First-principles data

At the PBEsol level, interstitial carbon in the asymmetric (2 -3 5)/(-1 0 -1) boundary with 104° misorientation in MnP-structured NiSi (position 2 in the MLIP stability order of 147 sites (most stable = 1), coverage of 0.79 solute atoms per nm²) (remark: not checked against measurements; may depend on the cell's size) shows a segregation energy from its most stable site in bulk NiSi (negative if bound) of -1.55 eV.